Computed values

sodium tantalum vanadium selenide (Na2TaVSe4) (#187) by GGA-PBEsol => calculated Eg 0.25 eV
Cu2HfSSe2 (#2), S_Se^{0} (6-fold site), 24-atom supercell, referenced to the pure elements by HSE => formation enthalpy -0.10 eV
BaYCu2Ge2 (P-3m1), neutral Ge vacancy, 24-atom cell by r²SCAN => mean outward displacement of first-shell atoms from the defect site 0.174 Å, largest displacement of a host atom 0.193 Å
Sr-Au-Cu compound Sr2AuCu (#11), (010) surface plane, 6.7 Å thin film by GGA-PBEsol => N(E) within ~0.2 eV of EF 0.546 states/eV per atom